Simulation summary

* tetragonal BaCa₂O₇Ti₂ (space group I4/mmm, #139): the RPA on formation and cohesion (on r2SCAN's orbitals) RPA cohesive energy 5.93 eV per atom